DFT results

We ran r²SCAN with a full core hole on an O atom (of a hydroxyl; neighbours Zn at 2.03 Å (which has 4 O), In at 2.24 Å (6 O), In at 2.26 Å (5 O); H at 1.011 Å; 1.01 Å from the defect) at interstitial H (charge +1; as a hydroxyl; nearest metals Zn at 2.3 Å, Zn at 2.4 Å, In at 2.5 Å, In at 2.7 Å and Zn at 2.9 Å) in amorphous In-Zn-O with In:Zn = 1:5 (1 eV broadening, energy scale calibrated to ZnO's measured peak) (remark: not checked against measurements; a learned potential made the glass) and found that its O K-edge σ_abs at peak 1 of 2 is 0.66 Mb and its absolute height of the 2nd of 2 peaks in the oxygen K-edge absorption spectrum is 1.74 Mb.
When an O atom (neighbours Zn at 1.99 Å (which has 4 O), Zn at 2.08 Å (4 O), In at 2.10 Å (5 O), In at 2.19 Å (6 O)) in amorphous InGaZnO4 of low density (5.24 g/cm³) (defect-free, quenched sample 6, 1 eV broadening, energy scale calibrated to ZnO's measured peak) is calculated with r²SCAN with a full core hole (remark: not checked against measurements; a learned potential made the glass), the O K-edge σ_abs at peak 1 of 2 is 1.20 Mb and the absolute height of the 2nd of 2 peaks in the oxygen K-edge absorption spectrum is 0.69 Mb.
We ran r²SCAN with half a core hole on an O atom (neighbours Ga at 1.87 Å (which has 4 O), Ga at 1.91 Å (3 O), Ga at 1.95 Å (5 O); 3.55 Å from the defect) at an O vacancy (charge 0; the missing O was bonded to 4 Ga; nearest metals Ga at 2.0 Å, Ga at 2.1 Å, Ga at 2.3 Å, Ga at 2.3 Å and Ga at 3.1 Å) in amorphous form of Ga2O3 (1 eV broadening, energy scale calibrated to ZnO's measured peak) (remark: not checked against measurements; a learned potential made the glass) and found that its O K-edge σ_abs at peak 1 of 2 is 1.30 Mb and its absolute height of the 2nd of 2 peaks in the oxygen K-edge absorption spectrum is 0.94 Mb.
We ran r²SCAN with a full core hole on an O atom (neighbours Ga at 1.80 Å (which has 4 O), Ga at 1.87 Å (5 O), Ga at 1.88 Å (5 O)) in amorphous Ga-Zn-O with Ga:Zn = 1:1 (defect-free, quenched sample 2, 1 eV broadening, energy scale calibrated to ZnO's measured peak) (remark: not checked against measurements; a learned potential made the glass) and found that its O K-edge σ_abs at peak 1 of 3 is 1.07 Mb, its absolute height of the 2nd of 3 peaks in the oxygen K-edge absorption spectrum is 1.01 Mb and its absolute height of the 3rd of 3 oxygen K-edge absorption peaks is 0.76 Mb.